First-principles data

triclinic HgIn14Ge6S28 in P-1, no. 2 by r²SCAN, harmonic -> min. optical phonon freq. at Γ (DFT-r2SCAN, neg. if imag.) 9 cm^-1, frequency of the top phonon branch at Γ at the r2SCAN level, ignoring LO-TO splitting 324 cm^-1, min. cell-doubling phonon freq. (r2SCAN, imaginary as negative) -23 cm^-1, largest imaginary phonon frequency (r2SCAN, given as negative, 0 if none) -23 cm^-1, highest lattice vibrational frequency from the r2SCAN meta-GGA 326 cm^-1
monoclinic HfTe4 in P21/m, no. 11 by r²SCAN+rVV10, harmonic -> min. optical phonon freq. at Γ (DFT-r2SCAN, neg. if imag.) 31 cm^-1, frequency of the top phonon branch at Γ at the r2SCAN level, ignoring LO-TO splitting 213 cm^-1, min. cell-doubling phonon freq. (r2SCAN, imaginary as negative) -14 cm^-1, largest imaginary phonon frequency (r2SCAN, given as negative, 0 if none) -14 cm^-1, highest lattice vibrational frequency from the r2SCAN meta-GGA 215 cm^-1
trigonal K3Fe2Co10As36 in P-3, no. 147 by r²SCAN, harmonic -> min. optical phonon freq. at Γ (DFT-r2SCAN, neg. if imag.) 103 cm^-1, frequency of the top phonon branch at Γ at the r2SCAN level, ignoring LO-TO splitting 313 cm^-1, min. cell-doubling phonon freq. (r2SCAN, imaginary as negative) 59 cm^-1, largest imaginary phonon frequency (r2SCAN, given as negative, 0 if none) 0 cm^-1, highest lattice vibrational frequency from the r2SCAN meta-GGA 316 cm^-1, mean vibrational frequency from the r²SCAN functional 207 cm^-1
L12 FePd3 by r²SCAN, harmonic -> min. optical phonon freq. at Γ (DFT-r2SCAN, neg. if imag.) 131 cm^-1, frequency of the top phonon branch at Γ at the r2SCAN level, ignoring LO-TO splitting 218 cm^-1, min. cell-doubling phonon freq. (r2SCAN, imaginary as negative) 35 cm^-1, largest imaginary phonon frequency (r2SCAN, given as negative, 0 if none) 0 cm^-1, highest lattice vibrational frequency from the r2SCAN meta-GGA 256 cm^-1, mean vibrational frequency from the r²SCAN functional 148 cm^-1
orthorhombic GdMgBO4 in Pnma, no. 62 by harmonic phonons (r²SCAN, with PBEsol's Born charges) -> min. optical phonon freq. at Γ (DFT-r2SCAN, neg. if imag.) 94 cm^-1, frequency of the top phonon branch at Γ at the r2SCAN level, ignoring LO-TO splitting 1006 cm^-1, min. cell-doubling phonon freq. (r2SCAN, imaginary as negative) 51 cm^-1, largest imaginary phonon frequency (r2SCAN, given as negative, 0 if none) 0 cm^-1, highest lattice vibrational frequency from the r2SCAN meta-GGA 1104 cm^-1, mean vibrational frequency from the r²SCAN functional 458 cm^-1
orthorhombic Sc3BiAs in Pnma, no. 62 by r²SCAN, harmonic -> min. optical phonon freq. at Γ (DFT-r2SCAN, neg. if imag.) 61 cm^-1, frequency of the top phonon branch at Γ at the r2SCAN level, ignoring LO-TO splitting 243 cm^-1, min. cell-doubling phonon freq. (r2SCAN, imaginary as negative) 40 cm^-1, largest imaginary phonon frequency (r2SCAN, given as negative, 0 if none) 0 cm^-1, highest lattice vibrational frequency from the r2SCAN meta-GGA 245 cm^-1, mean vibrational frequency from the r²SCAN functional 158 cm^-1
monoclinic Ca3GdAgPd11O16 in Cm, no. 8 by r²SCAN, harmonic -> min. optical phonon freq. at Γ (DFT-r2SCAN, neg. if imag.) 98 cm^-1, frequency of the top phonon branch at Γ at the r2SCAN level, ignoring LO-TO splitting 584 cm^-1, min. cell-doubling phonon freq. (r2SCAN, imaginary as negative) 57 cm^-1, largest imaginary phonon frequency (r2SCAN, given as negative, 0 if none) 0 cm^-1, highest lattice vibrational frequency from the r2SCAN meta-GGA 590 cm^-1, mean vibrational frequency from the r²SCAN functional 311 cm^-1
tetragonal NaBa2Sr2SiS4 in I-4, no. 82 by r²SCAN, harmonic -> min. optical phonon freq. at Γ (DFT-r2SCAN, neg. if imag.) 54 cm^-1, frequency of the top phonon branch at Γ at the r2SCAN level, ignoring LO-TO splitting 478 cm^-1, min. cell-doubling phonon freq. (r2SCAN, imaginary as negative) 42 cm^-1, largest imaginary phonon frequency (r2SCAN, given as negative, 0 if none) 0 cm^-1, highest lattice vibrational frequency from the r2SCAN meta-GGA 478 cm^-1, mean vibrational frequency from the r²SCAN functional 155 cm^-1
orthorhombic Sr9Mg4Sb9 in Pbam, no. 55 by r²SCAN, harmonic -> min. optical phonon freq. at Γ (DFT-r2SCAN, neg. if imag.) 23 cm^-1, frequency of the top phonon branch at Γ at the r2SCAN level, ignoring LO-TO splitting 258 cm^-1, min. cell-doubling phonon freq. (r2SCAN, imaginary as negative) 14 cm^-1, largest imaginary phonon frequency (r2SCAN, given as negative, 0 if none) 0 cm^-1, highest lattice vibrational frequency from the r2SCAN meta-GGA 265 cm^-1, mean vibrational frequency from the r²SCAN functional 117 cm^-1
rhombohedral TaCu3Po3Se in R3m, no. 160 by r²SCAN, harmonic -> min. optical phonon freq. at Γ (DFT-r2SCAN, neg. if imag.) 48 cm^-1, frequency of the top phonon branch at Γ at the r2SCAN level, ignoring LO-TO splitting 260 cm^-1, min. cell-doubling phonon freq. (r2SCAN, imaginary as negative) 29 cm^-1, largest imaginary phonon frequency (r2SCAN, given as negative, 0 if none) 0 cm^-1, highest lattice vibrational frequency from the r2SCAN meta-GGA 263 cm^-1, mean vibrational frequency from the r²SCAN functional 119 cm^-1
rhombohedral Ti4Au4N3 in R-3m, no. 166 by r²SCAN, harmonic -> min. optical phonon freq. at Γ (DFT-r2SCAN, neg. if imag.) 36 cm^-1, frequency of the top phonon branch at Γ at the r2SCAN level, ignoring LO-TO splitting 588 cm^-1, min. cell-doubling phonon freq. (r2SCAN, imaginary as negative) 18 cm^-1, largest imaginary phonon frequency (r2SCAN, given as negative, 0 if none) 0 cm^-1, highest lattice vibrational frequency from the r2SCAN meta-GGA 608 cm^-1, mean vibrational frequency from the r²SCAN functional 274 cm^-1
CaO2 in Pa-3 by r²SCAN, harmonic -> min. optical phonon freq. at Γ (DFT-r2SCAN, neg. if imag.) 121 cm^-1, frequency of the top phonon branch at Γ at the r2SCAN level, ignoring LO-TO splitting 894 cm^-1, min. cell-doubling phonon freq. (r2SCAN, imaginary as negative) -61 cm^-1, largest imaginary phonon frequency (r2SCAN, given as negative, 0 if none) -61 cm^-1, highest lattice vibrational frequency from the r2SCAN meta-GGA 894 cm^-1
tetragonal Fe4Ni5Al10 in I4/m, no. 87 by r²SCAN, harmonic -> min. optical phonon freq. at Γ (DFT-r2SCAN, neg. if imag.) 161 cm^-1, frequency of the top phonon branch at Γ at the r2SCAN level, ignoring LO-TO splitting 393 cm^-1, min. cell-doubling phonon freq. (r2SCAN, imaginary as negative) 95 cm^-1, largest imaginary phonon frequency (r2SCAN, given as negative, 0 if none) 0 cm^-1, highest lattice vibrational frequency from the r2SCAN meta-GGA 393 cm^-1, mean vibrational frequency from the r²SCAN functional 259 cm^-1
orthorhombic LaAl2N3 in Cmc21, no. 36 by r²SCAN, harmonic -> min. optical phonon freq. at Γ (DFT-r2SCAN, neg. if imag.) 102 cm^-1, frequency of the top phonon branch at Γ at the r2SCAN level, ignoring LO-TO splitting 761 cm^-1, min. cell-doubling phonon freq. (r2SCAN, imaginary as negative) 2 cm^-1, largest imaginary phonon frequency (r2SCAN, given as negative, 0 if none) 0 cm^-1, highest lattice vibrational frequency from the r2SCAN meta-GGA 821 cm^-1, mean vibrational frequency from the r²SCAN functional 425 cm^-1
YCo in R-3m by r²SCAN+rVV10, harmonic -> min. optical phonon freq. at Γ (DFT-r2SCAN, neg. if imag.) 98 cm^-1, frequency of the top phonon branch at Γ at the r2SCAN level, ignoring LO-TO splitting 320 cm^-1, min. cell-doubling phonon freq. (r2SCAN, imaginary as negative) 34 cm^-1, largest imaginary phonon frequency (r2SCAN, given as negative, 0 if none) 0 cm^-1, highest lattice vibrational frequency from the r2SCAN meta-GGA 320 cm^-1, mean vibrational frequency from the r²SCAN functional 156 cm^-1
monoclinic ScH2Br in P21/c, no. 14 by r²SCAN+rVV10, harmonic -> min. optical phonon freq. at Γ (DFT-r2SCAN, neg. if imag.) 53 cm^-1, frequency of the top phonon branch at Γ at the r2SCAN level, ignoring LO-TO splitting 1473 cm^-1, min. cell-doubling phonon freq. (r2SCAN, imaginary as negative) 17 cm^-1, largest imaginary phonon frequency (r2SCAN, given as negative, 0 if none) 0 cm^-1, highest lattice vibrational frequency from the r2SCAN meta-GGA 1473 cm^-1, mean vibrational frequency from the r²SCAN functional 645 cm^-1
rhombohedral In8W7Se15S7 in R3, no. 146 by r²SCAN+rVV10, harmonic -> min. optical phonon freq. at Γ (DFT-r2SCAN, neg. if imag.) 8 cm^-1, frequency of the top phonon branch at Γ at the r2SCAN level, ignoring LO-TO splitting 426 cm^-1, min. cell-doubling phonon freq. (r2SCAN, imaginary as negative) 5 cm^-1, largest imaginary phonon frequency (r2SCAN, given as negative, 0 if none) 0 cm^-1, highest lattice vibrational frequency from the r2SCAN meta-GGA 426 cm^-1, mean vibrational frequency from the r²SCAN functional 190 cm^-1
Ca5Cu2Ga2As4S2 in R-3m by r²SCAN+rVV10, harmonic -> min. optical phonon freq. at Γ (DFT-r2SCAN, neg. if imag.) 43 cm^-1, frequency of the top phonon branch at Γ at the r2SCAN level, ignoring LO-TO splitting 308 cm^-1, min. cell-doubling phonon freq. (r2SCAN, imaginary as negative) 23 cm^-1, largest imaginary phonon frequency (r2SCAN, given as negative, 0 if none) 0 cm^-1, highest lattice vibrational frequency from the r2SCAN meta-GGA 311 cm^-1, mean vibrational frequency from the r²SCAN functional 172 cm^-1
CaBAsO5 in P31 by r²SCAN, harmonic -> min. optical phonon freq. at Γ (DFT-r2SCAN, neg. if imag.) 74 cm^-1, frequency of the top phonon branch at Γ at the r2SCAN level, ignoring LO-TO splitting 1176 cm^-1, min. cell-doubling phonon freq. (r2SCAN, imaginary as negative) 64 cm^-1, largest imaginary phonon frequency (r2SCAN, given as negative, 0 if none) 0 cm^-1, highest lattice vibrational frequency from the r2SCAN meta-GGA 1190 cm^-1, mean vibrational frequency from the r²SCAN functional 483 cm^-1
orthorhombic La2Rh in Pnnm, no. 58 by r²SCAN, harmonic -> min. optical phonon freq. at Γ (DFT-r2SCAN, neg. if imag.) 22 cm^-1, frequency of the top phonon branch at Γ at the r2SCAN level, ignoring LO-TO splitting 154 cm^-1, min. cell-doubling phonon freq. (r2SCAN, imaginary as negative) 26 cm^-1, largest imaginary phonon frequency (r2SCAN, given as negative, 0 if none) 0 cm^-1, highest lattice vibrational frequency from the r2SCAN meta-GGA 154 cm^-1, mean vibrational frequency from the r²SCAN functional 80 cm^-1
UCo3B2 in P6/mmm by r²SCAN, harmonic -> min. optical phonon freq. at Γ (DFT-r2SCAN, neg. if imag.) 129 cm^-1, frequency of the top phonon branch at Γ at the r2SCAN level, ignoring LO-TO splitting 619 cm^-1, min. cell-doubling phonon freq. (r2SCAN, imaginary as negative) -84 cm^-1, largest imaginary phonon frequency (r2SCAN, given as negative, 0 if none) -84 cm^-1, highest lattice vibrational frequency from the r2SCAN meta-GGA 694 cm^-1
cubic YAl2 (yttrium dialuminide) in Fd-3m, no. 227 by r²SCAN, harmonic -> min. optical phonon freq. at Γ (DFT-r2SCAN, neg. if imag.) 163 cm^-1, frequency of the top phonon branch at Γ at the r2SCAN level, ignoring LO-TO splitting 391 cm^-1, min. cell-doubling phonon freq. (r2SCAN, imaginary as negative) 114 cm^-1, largest imaginary phonon frequency (r2SCAN, given as negative, 0 if none) 0 cm^-1, highest lattice vibrational frequency from the r2SCAN meta-GGA 391 cm^-1, mean vibrational frequency from the r²SCAN functional 209 cm^-1
tetragonal Cu2HgO4 in I41/a, no. 88 by r²SCAN, harmonic -> min. optical phonon freq. at Γ (DFT-r2SCAN, neg. if imag.) 91 cm^-1, frequency of the top phonon branch at Γ at the r2SCAN level, ignoring LO-TO splitting 693 cm^-1, min. cell-doubling phonon freq. (r2SCAN, imaginary as negative) 59 cm^-1, largest imaginary phonon frequency (r2SCAN, given as negative, 0 if none) 0 cm^-1, highest lattice vibrational frequency from the r2SCAN meta-GGA 693 cm^-1, mean vibrational frequency from the r²SCAN functional 344 cm^-1
TlAlAs2 in I-42d by r²SCAN, harmonic -> min. optical phonon freq. at Γ (DFT-r2SCAN, neg. if imag.) 44 cm^-1, frequency of the top phonon branch at Γ at the r2SCAN level, ignoring LO-TO splitting 354 cm^-1, min. cell-doubling phonon freq. (r2SCAN, imaginary as negative) 34 cm^-1, largest imaginary phonon frequency (r2SCAN, given as negative, 0 if none) 0 cm^-1, highest lattice vibrational frequency from the r2SCAN meta-GGA 368 cm^-1, mean vibrational frequency from the r²SCAN functional 176 cm^-1